formula  symmetry  case  functional  remark  conduction-band effective mass [mₑ]
YScAl2N4  Cm  -  r2SCAN  -  0.40
ordered CsMg<sub>0.5</sub>Cd<sub>0.5</sub>Br<sub>3</sub>  P-3m1  (1,1) superlattice  LAK  -  0.51
Cd2SeSO8  Amm2, no. 38  (1,1) superlattice  PBE  -  0.41
Sb2FeGaO6  R3  -  PBE  not the ground state; doubtful  2.84
AlInGaP<sub>2</sub>As  Pmm2  (2,2) superlattice  MS2  -  0.23
ordered Al<sub>0.5</sub>Ga<sub>0.5</sub>Sb  P-4m2  -  PBE  doubtful  0.03
Cu2ScGaO4  P-6m2  2 + 2 superlattice  PBEsol  -  0.58
Mg<sub>3</sub>Zn<sub>3</sub>SSe<sub>5</sub>  Cm  (2,2) superlattice  PBEsol  -  0.14